DFT results

SiO2(101) (α-cristobalite, 4.9 single silanols/nm²), band of the O-H stretch of OH bonded to Si (one mode per cell) at the reacting site after the step O-MoOCl3* + H2S → O-MoOCl2(SH)* + HCl (earlier: MoOCl4 binds at O-H and loses Cl as HCl), computational cell 1.6 nm² in area
functional: PBEsol
remark: not checked against measurements; the product may have lower forms
IR intensity per cell with the field normal to the surface: 31 km/mol